Simulation summary

According to HSE06, ordered Hf0.8Ti0.2N(001) surface in I4/m, no. 87 (4.5 Å slab) has a N(E) within ~0.2 eV of EF of 0.446 states/eV per atom.
At the PBEsol level, W3Mo2Ni in Amm2, no. 38 shows a N(E) within ~0.2 eV of EF of 0.833 states/eV per atom.
According to r²SCAN, Zr3Ti3Ge2Si(10-10) surface in P-62m, no. 189 (12.1 Å slab) has a N(E) within ~0.2 eV of EF of 0.828 states/eV per atom.
At the HSE06 level, MgAgBi(110) surface in F-43m, no. 216 (21.1 Å slab) shows a N(E) within ~0.2 eV of EF of 0.134 states/eV per atom.